Computed values

1. In4PAsSb2 in R3m, Si substituting for In (next to 3 P and 1 Sb), under -0.5% of biaxial strain in the (0001) plane, 6.25% Si: vdW-DF-cx electronic DOS in a window of about ±0.4 eV centered on the Fermi energy 0.112 states/eV per atom